First-principles data

Task: estimate the HSE06@PBE result for orthorhombic O3TeZr2 (space group Pmm2, orthorhombic).
Answer: calculated direct band gap 1.477 eV

Task: estimate the PBE0@PBE result for BaPbZr2O6 (space group Pmm2).
Answer: calculated bandgap 5.64 eV

Q: What does rev-vdW-DF2 give for hexagonal Al2IP (space group P-6m2, hexagonal) (on the lattice of Al2PBr)?
A: The electronic DOS in a window of about ±0.2 eV centered on the Fermi energy is 0.344 states/eV per atom.

Task: estimate the PBE+D3(BJ) result for trigonal Al4S2SeTe (space group P3m1, trigonal) (P3m1 order with 0% unlike pairs).
Answer: energy measured from that of the P3m1 ordering with an unlike-pair fraction of 25% 0.115 meV/atom

Task: estimate the r2SCAN result for TaTi2N3 (space group R32).
Answer: formation energy per atom -1.50 eV/atom

Task: estimate the MACE-MPA-0 (machine-learned potential) result for monoclinic As2Ga3P (space group Cm, monoclinic) (+2% uniaxial strain along [010]) (remark: without LO-TO splitting).
Answer: highest optical phonon frequency at Γ 328 cm^-1

Q: What does MACE-MPA-0+D3(BJ) (machine-learned potential) give for Hf3Zr2S3Se7 (space group P3m1) (+1.5% biaxial strain in the (0001) plane)?
A: The total energy per atom referenced to zero strain is 4.367 meV/atom and the mean in-plane stress σ∥ (positive = tensile) is 1.916 GPa.

Q: What does SevenNet-0 (machine-learned potential) give for CuInPCl (space group P-6m2)?
A: The formation energy per atom is 0.05 eV/atom.